Computed values

At the optB88-vdW//rev-vdW-DF2 level, the reaction Ni(Me-amd)2* + H* → Ni(Me-amd)* + HMe-amd* on Al-terminated Ni2Al3(10-11) (HMe-amd: N,N'-dimethylacetamidine, Me-amd: N,N'-dimethylacetamidinate) (remark: this method puts whole depositions too far uphill) shows a reaction energy relative to isolated adsorbed species, without coadsorbate interactions of -0.59 eV.

At the ωB97M-V//r2SCAN+rVV10 level, the reaction N-WCl4* + NH3 → N-WCl3(NH2)* + HCl (co-reactant's ligand exchange; following N-H* + WCl5 → N-WCl4* + HCl; the grafted W is bonded to one N of the surface; one surface proton has also moved) on β-Si3N4(0001) surface with 6.0 NH2/nm² and 6.0 NH/nm² (1.50 nm² surface cell) (remark: r2SCAN+rVV10 missed its lab check on barriers) shows a ΔE‡ (largest minimum-to-saddle-point energy rise) of 1.34 eV and an ETS − E(separated reactants) of 0.34 eV.

At the r2SCAN ΔSCF on r2SCAN+rVV10 geometries level, a C atom (in C4H10Al; bonded to 3 H and C; one of 2 alike) of reacted AlEt3 (split into C4H10AlCl (with Cl from the slab, with no bond to the surface) and C2H5 (on Si)) on (2×1)-reconstructed Si0.5Ge0.5(100) with each dimer atom capped by a single Cl (at a coverage of 0.82/nm²) (remark: its lab check passed, but had no case like this; one random arrangement of the alloy; other products may be lower) shows a BE(C 1s) relative to E_vac of the surface prior to adsorption (single-line experimental calibration) of 289.16 eV.

According to LAK on r2SCAN geometries, wurtzite CdSe (P6₃mc) with an I-for-Se substitution of 6.25%, 1.1×10²¹ per cm³ (ordered doping with neutral centers, lattice parameters constrained to undoped r2SCAN+rVV10 values, excluding spin-orbit coupling) (remark: the same calculation in HSE06 missed its lab check) has a rigid-band blue shift of the absorption edge of the undoped host at the same electron density of 1.501 eV, a rigid-band conductivity effective mass of the pure host at the same free-electron density of 0.471 m_0 and a rigid-band unscreened plasma energy of the pristine host at equal electron density of 1.79 eV.

At the r2SCAN level, a free-standing (0001) slab, 0.65 nm thick, of Os (P6_3/mmc) (3 atomic layers thick, top surface covered by an ordered oxygen overlayer at 7.7 atoms nm⁻², T = 300 K, current ∥ [1-100]) (remark: not checked against measurements) shows a Sharvin conductance per unit width of 8.84 G₀/nm, a Sharvin conductance per unit area of 1.06 ×10¹⁵ S/m², a per-area ballistic conductance ratio (G/A)/(G/A)_bulk of 0.941, a fraction of bulk conductivity at the same constant scattering time of 0.653 and a ballistic conductance relative to the clean film along the same crystal direction of 0.729.

At the PBEsol on HSE06 geometries level, the C-W pair (C_O–W_Hf) in m-HfO2 (charge +1, spin 1/2, on the O site with 4 Hf at a mean 2.20 Å, about C1 symmetry, nucleus: Hf with 6 O at 2.03 to 2.23 Å and 1 C at 2.44 Å, 2.44 Å from the atom with the most spin) (remark: hardly checked against measurements for such a metal; this charge is never the stable one; the isotropic part lacks core polarization) shows an isotropic component of the ¹⁷⁷Hf hyperfine tensor of 30.5 MHz and a dipolar ¹⁷⁷Hf hyperfine coupling constant T (A∥ = a_iso + 2T) of 7.48 MHz.

According to transition-state theory with Eckart tunneling on PW6B95-D3(BJ)//ωB97X-D3(BJ), the gas-phase ligand exchange WO(CH3)2F2 + Al(CH3)3 → WO(CH3)3F + Al(CH3)2F (remark: not checked against measurements; in ωB97M-V at 300 °C it's limited by collisions, so only an upper bound; overstated, as the saddle lies below the reactants) has a log10 rate constant (cm3 molecule-1 s-1, 100 °C, high-P limit) of -9.5, a log10 rate constant (cm3 molecule-1 s-1, 200 °C, high-P limit) of -9.5, a log10 rate constant (cm3 molecule-1 s-1, 300 °C, high-P limit) of -9.6 and a log10 rate constant (cm3 molecule-1 s-1, 400 °C, high-P limit) of -10.1.

According to r2SCAN, one S atom captured by the Ti monovacancy in TiAl3 (I4/mmm) (S coordination: 3 Ti + 9 Al, one Al atom shifted from Al site to Ti site) has a lowest of the three local vibrational mode energies of S (host atoms fixed) of 24 meV, an energy quantum of the second-highest of the three localised sulfur vibrations with the host held fixed of 30 meV and a highest S vibrational frequency ħω in the rigid-lattice approximation of 31 meV.

At the HSE06 on r2SCAN geometries level, cleavage along the (110) plane of ScN (Fm-3m) (for a stepped cleave in a cell measuring 4.50 by 6.36 Å) (remark: not checked against measurements) shows a relaxed cleavage energy (sum over both faces, most stable structure found in r2SCAN) of 4.12 J/m^2.

According to PBEsol, polar orthorhombic ZrO2 (space group Pca2_1) with 3.12% of the cations replaced by La and 1.56% of the anions replaced by Cl (mechanically free, single SQS configuration Zr31LaO63Cl, uniform polarization flip, spacer layers turn polar and polar layers turn into spacers) (remark: the same calculation in r2SCAN+rVV10 missed its lab check; another path to the same state is lower; real films switch at far lower fields) has an intrinsic switching field from the maximum slope of the energy path, forward of 13.0 MV/cm and a homogeneous-switching coercive field from the path's steepest slope, backward of 10.3 MV/cm.

According to r2SCAN with semicore states, an O atom (bonded to 3 In at 2.04 to 2.13 Å) in amorphous In2O3 (defect-free, quenched sample 7) (remark: such values missed their lab check; a learned potential made the glass) has a ¹⁷O QCC (C_Q) of 5.13 MHz.

At the rev-vdW-DF2 level, the band of the N-C stretch of CH3 bonded to N (mixed with the C-C stretch of CH3 bonded to C; the lower in wavenumber of 2 such; 3 modes per cell) at the reacting site after the step Ge-H* + Hf(NEtMe)4 → Ge-Hf(NEtMe)3* + HNEtMe on Ge(100)-(2×1), with one H on each dimer atom (1.3 nm² cell) (remark: the product may have lower forms) shows an intensity-weighted band center in the harmonic approximation of 992 1/cm.

According to r2SCAN+rVV10, the band of the symmetric Ge-H stretch of GeH3 bonded to Sn (one mode per cell) at the reacting site after the step Ge2H6(g) → GeH3* + GeH3* (at the two atoms of one dimer (bare Si and bare Sn)) on Si(001)-2×1 with adsorbed H on all spectator sites (cell area 2.4 nm²) (remark: the product may have lower forms) has a harmonic vibrational frequency of 2123 1/cm, a 0→1 transition wavenumber (Morse oscillator estimate) of 2046 1/cm and a harmonic wavenumber after deuteration (H → D) of 1505 1/cm.

According to r2SCAN+rVV10, a C atom (in CO; bonded to O, and to Pt of the surface) of reacted Mo(CO)6 (split into C5MoO5 (on Pt) and CO (on Pt)) on pristine Pt(111) (at a coverage of 0.94/nm²) (remark: other products may be lower) has a r(C-O) of 1.14 Å, a r(C_ads–Pt_surf) of 1.84 Å and a vertical position with respect to the top non-H surface atom prior to adsorption of 2.0 Å.

According to PBEsol, a random distribution of Cu on the Ru sublattice of Ru (P6_3/mmc) (c = 6.2/100 per lattice site) has a typical nearest-neighbour Cu–Cu separation of 3.55 Å, a typical shortest Cu–Ru distance for each Cu atom of 2.62 Å and a typical nearest-neighbour Ru–Ru separation of 2.60 Å.

At the r2SCAN level, polar o-Hf0.5Zr0.5O2 with 6.25% of the cations replaced by Lu and 1.56% of the O sites left vacant as compensation ((111) thin film, in-plane biaxial strain -2%, one Hf15Zr15Lu2O63 quasirandom supercell, homogeneous ferroelectric switching with the path passing through the tetragonal polymorph) (remark: the same calculation in r2SCAN+rVV10 missed its lab check; real films switch at far lower fields) shows an intrinsic switching field from the maximum slope of the energy path, forward of 8.8 MV/cm and a homogeneous-switching coercive field from the path's steepest slope, backward of 8.1 MV/cm.

At the TASK on r2SCAN geometries level, Ge-doped InN (P63mc, 6.25% of In sites substituted, 2.0×10²¹ cm⁻³) (periodic dopants in charge state q = 0, undoped lattice parameters from r2SCAN, w/o SOC) (remark: not checked against measurements) shows a Fermi level relative to the conduction band minimum of 2.083 eV.

According to PBE0-D3(BJ)/SMD//B3LYP-D4, Si–O bond cleavage in the silicon oxynitride cluster model Si(OH)3-OSi(NH2)3 by HF2⁻ in aqueous solution (associative pathway, 3 additional explicit waters, etchant concentration 1 mol/L) (remark: this method missed its lab check; the change with temperature is unreliable) has a log10(k_Eyring/s⁻¹) per bond at 80 °C with 1 mol/L etchant of 5.3.

At the r2SCAN level, an O atom (bonded to 1 In and 3 Zn; 3.26 Å from the defect) at an O vacancy (charge 0; the missing O was bonded to 4 Zn; nearest metals Zn at 1.4 Å, Zn at 1.6 Å, Zn at 1.7 Å, Zn at 2.3 Å and Zn at 3.1 Å) in amorphous In-Zn-O with In:Zn = 1:2 (remark: such values missed their lab check; a learned potential made the glass) shows a ¹⁷O QCC (C_Q) of 3.18 MHz and an electric field gradient asymmetry parameter of 0.45.

At the r2SCAN level, substitutional rhenium on an tantalum site in a-Ta50C25N25 (site-averaged) (remark: not checked against measurements; a learned potential made the glass) shows a site-substitution energy against elemental bulk Re and Ta of 1.56 eV.

At the RPBE ΔSCF on r2SCAN+rVV10 geometries level, an O atom (bonded to W, and to Al of the surface) of intact adsorbed WOCl4 on pristine NiAl(110) (at a coverage of 1.08/nm²) (remark: its lab check passed, but had no case like this; partly dissociated, with a bond stretched by over 18%) shows an EB(O 1s) (EF = 0, calibrated to one experimental line) of 530.68 eV.

At the r2SCAN level, TiAl (P4/mmm) (L10, [001] uniaxial tension superposed on 2 GPa hydrostatic tension, other stresses relaxed, stress and strain zeroed at the hydrostatic state) (remark: past the first instability in r2SCAN) shows a volumetric strain at a tensile strain of 35% of 21.5 %, a volumetric strain at a tensile strain of 37.5% of 23.5 %, a volumetric strain at a tensile strain of 40% of 25.5 % and a volumetric strain at a tensile strain of 42.5% of 27.5 %.

According to r2SCAN with semicore states, an O atom (bonded to 2 In and 1 Ga at 1.80 to 2.15 Å) in amorphous In-Ga-O with In:Ga = 1:5 (pristine structure from quench run 3) (remark: such values missed their lab check; a learned potential made the glass) has a ¹⁷O QCC (C_Q) of 5.14 MHz.

According to ωB97M-V//ωB97X-D3(BJ) (ωB97X-V for some structures), the gas-phase ligand exchange CoCp2 + Al(CH3)3 → Co(CH3)Cp + Al(CH3)2Cp (remark: not checked against measurements; spin-contaminated) has a transition-state enthalpy at 298 K relative to the separated reactants, doublet path, step 2 of 2 of 70.4 kJ/mol.